ordered Hf0.25Ti0.75O2 [C2/m] (+3% uniaxial strain along [010]) was studied in DFT-PBEsol, where its theoretical Eg^dir equals 1.876 eV.

Within DFT-PBEsol, Pd4MnMgLi2 [R-3m] (-3.6% biaxial strain in the (0001) plane) is found to have an average volume per atom of 13.3 Å³ per atom.

Within DFT-PBE, ordered Hf0.5Ti0.5VO4 [Cmm2] (+1.2% uniaxial strain along [100]) is found to have a magnetic moment of 0.17 μB per atom.

Within MACE-MPA-0+D3(BJ) (machine-learned potential), LaAlO3 [Imma] (+1% uniaxial strain along [001]) is found to have an E(ε) − E(0) of 1.075 meV per atom and a uniaxial stress (+ tensile, − compressive) of 3.125 GPa.